Calculations on HfRuSb (#216) (r2SCAN lattice parameters and atomic positions) with r2SCAN + SOC + Boltzmann transport with a constant mean free path (remark: not checked against measurements) yield a transverse orbital magnetoresistance Δρ/ρ at Bλ = 100 T nm (averaged over three axes) of 0.52 %, a transverse orbital magnetoresistance Δρ/ρ at Bλ = 1000 T nm (averaged over three axes) of 20 %, a longitudinal orbital MR ratio [ρ(B) − ρ(0)]/ρ(0) at Bℓ = 100 T nm, three-axis mean of 0.41 % and a longitudinal orbital MR ratio [ρ(B) − ρ(0)]/ρ(0) at Bℓ = 1000 T nm, three-axis mean of 14 %.
Calculations on the reaction SiH2* → SiH* + H* (decomposition of an adsorbed fragment; the group's H moves to a surface Si atom that is bonded to its site) bridging neighbouring atoms of two dimers in one row (Si and Ge) on clean Si(001)-(2×1) apart from the reaction site (2.36 nm² supercell) with RPBE//r2SCAN+rVV10 (remark: not checked against measurements) yield a reaction energy to the product, at the best site found of -0.54 eV.
Calculations on one Li atom on free-standing monolayer 1H-WSe2 with one Se vacancy in the upper face with r2SCAN+rVV10 (remark: not checked against measurements; the path crosses beside the opening) yield a penetration barrier from above, relative to the landing site of 3.83 eV and an Eb(bottom→top) through the sheet, referenced to the landing site of 3.38 eV.
With RPBE, we obtain for a symmetric Σ9 (221)[11̄0] tilt boundary with Ru-for-Al substitution in RuAl (CsCl prototype) (solute coverage 1.25 atoms/nm²) (remark: not checked against measurements) a ΔE_seg, most stable site, referenced to the like site in bulk RuAl (negative for binding) of -0.44 eV.
Calculations on the reaction Hf(NMe2)4 → HfC8H24N4(H)* (in which the surface's O-H bond parts, with what it took from the surface in brackets; Hf(NMe2)4 = tetrakis(dimethylamido)hafnium) at a full inhibitor layer of hexafluoroacetylacetone (enol) (bound by Hhfac + OH* → C5HO2F6* + H2O; 2.5 per nm²) on a-HfO₂ (6.7 OH/nm²) (surface cell area 1.19 nm²) with rev-vdW-DF2//r2SCAN+rVV10 (remark: not checked against measurements; an unconfirmed saddle; one patch of a glass that a learned potential made) yield a transition-state energy referenced to the reactants at infinite separation of 0.44 eV, an energy barrier with respect to the adsorbed state of 0.99 eV and a transition-state energy difference between the inhibited and uninhibited surfaces (inhibited − uninhibited, each at its best site) of 2.32 eV.
With ωB97M-V//ωB97X-D3(BJ), we obtain for gaseous Ru(Me-amd)2 (name: bis(N,N'-dimethylacetamidinato)ruthenium) (remark: not checked against measurements; the double hybrid and the other functionals disagree; more diffuse functions might bind the anion more) an EA (adiabatic) of 0.19 eV.
Calculations on the 24 Zn atoms in amorphous InGaZnO4 (cooled at 270 K/ps) (defect-free, quenched sample 6) with r²SCAN (remark: such values missed their lab check; a learned potential made the glass) yield a site-averaged absolute value of C_Q for ⁶⁷Zn (all Zn sites) of 24.8 MHz, a mean absolute ⁶⁷Zn quadrupolar coupling constant C_Q over the 19 sites coordinated by 4 O atoms of 24.1 MHz and a mean absolute ⁶⁷Zn quadrupolar coupling constant C_Q over the 4 sites coordinated by 5 O atoms of 21.9 MHz.
With r2SCAN+rVV10, we obtain for the reaction ZrCl3* + F* → Zr vacancy + ZrFCl3(g) at a top Zr atom (originally bonded to already come out onto the surface, 6.4 Å from its site, and has 6 F) on fluorinated m-ZrO₂(1̄11) with 18.0 F/nm² (restructured surface, 1.33 nm² supercell) (remark: not checked against measurements; the surface has many rebuilt forms, and lower ones may exist; the surface is metastable, as it has a lower form) an E_des of the etch product of 2.39 eV.
Calculations on the MoF₄(SH)⁺ + F + 2e⁻ channel in electron ionization of gaseous MoF₅(SH) with ωB97M-V//ωB97X-D3(BJ) (remark: not checked against measurements) yield a 0 K thermochemical threshold energy of 12.64 eV.
With r2SCAN with HSE06 band edges, we obtain for a substitutional Sn impurity at the As site (Sn_{As}) in CuAu-I Ga₀.₅Al₀.₅As (ordered alloy, under the most favorable growth conditions for the defect, Δμ_Sn = 0 eV and Δμ_As = -0.9 eV relative to the elemental phases) (remark: the defect may not keep this charge in a larger cell; not checked against measurements) a formation energy (charge +1, Fermi level at VBM) of 1.85 eV.
With r²SCAN, we obtain for a Si dangling bond (backed by three C) near the interface of SiO2 on 4H-SiC(11-20) (0.8 Å into the 4H-SiC from interface 2, total charge +1, reaction: Si-H + H on an anion → bare Si + H2) (remark: one path at one site in one model; the H2 is bound to the site; the same calculation in HSE06 missed its lab check) a forward reaction barrier of 0.95 eV, an activation energy of the reverse reaction of 0.14 eV and a reaction energy, ΔE of 0.81 eV.
Calculations on polar orthorhombic (Pca21) ZrO2 with Ba on 3.12% of the cation sites and compensating vacancies on 1.56% of the O sites ((111) film at -3% biaxial strain, one quasi-random Zr31BaO63 cell, single domain, axis 1 the long one and 3 along the polarization as counted from fluorite) with PBEsol (remark: not checked against measurements) yield a stress-form piezoelectric constant (e33) of -2.88 C/m2, a stress-form piezoelectric constant (e31) of -1.22 C/m2, a stress-form piezoelectric constant (e32) of -2.57 C/m2, a stress-form piezoelectric constant (e15) of -0.14 C/m2 and a stress-form piezoelectric constant (e24) of 0.77 C/m2.
Calculations on the reaction Si-Si + HF → Si-F + H-Si of one molecule with one Si-Si bond in a-SiO_x with x = 1.75 (simulation cell: Si₄₀O₇₀) (lowest among the bonds of this kind examined) with r2SCAN on r2SCAN+rVV10 geometries (remark: barely checked against measurements; the glass is a bond-switching model; probably about 0.2 eV too low, to judge by coupled cluster on molecules; a higher saddle may lie on the way) yield a saddle-point energy (isolated molecule + pristine glass taken as zero) of 1.13 eV.
With ωB97M-V//ωB97X-D3(BJ), we obtain for the dissociation of HfH₂ into HfH and H in the gas phase (remark: not checked against measurements; spin-contaminated) a BDE at 0 K of 2.89 eV.
Calculations on interstitial Si in wurtzite AlN (P63mc) (charge +4) with HSE06 (partly with r2SCAN force constants) + T-matrix (remark: not checked against measurements; the defect's scattering is probably a little low; a weak resonance can come from the cell's size; rough, as an atom is too loosely held to be harmonic) yield a frequency of resonant phonon scattering of 1.8 THz.
With HSE06 (relaxed in HSE06), we obtain for one N atom replacing one O atom in a-In₂O₃ (site average) (remark: a learned potential made the glass; not checked against measurements, and a related check on crystals missed; the sites that gave a value needn't be typical) an energy of reaction of ½N₂ with the oxygen vacancy of charge +2 to give a filled site of charge -1 (Fermi level at the bottom of the conduction band, negative if energetically favourable) of 2.10 eV.